Computed values

Task: estimate the PBEsol result for AuInO in Cmme (remark: doubtful).
Answer: unit-cell edge length b 8.485 Å, length of lattice vector c 4.494 Å and mean Au-site bond distance (CN = 2) 2.014 Å